Within r2SCAN meta-GGA, Zr$_2$N$_2$Po in #11 (temperature: 300, doping: 20) is found to have a complexity factor with 10²⁰ electrons per cm³ at 300 K of 4.7, a ratio of the best axis's peak power factor with electrons at 300 K to the worst axis's at that doping of 5.5, a complexity factor with 10²⁰ holes per cm³ at 300 K of 1.9, a ratio of the best axis's peak power factor with holes at 300 K to the worst axis's at that doping of 23.2 and a two-signed Seebeck coefficient at 300 K of -45 μV/K.